Simulation summary

compound, space group, method, minimum energy separation to the next conduction band for states near the CBM [eV], smallest principal value of the conduction-band effective mass tensor [m0], effective electron mass m_n* in the direction of largest mass [m0], energy separation between the CBM and the opposite-spin conduction band edge [eV], splitting between the lowest and next conduction bands at the conduction band minimum [eV], minimum splitting between the top two valence bands near the VBM [eV]
AsS3, P4132, r2SCAN+rVV10, 0.00, 2.12, 2.12, 0.00, 0.05, 0.05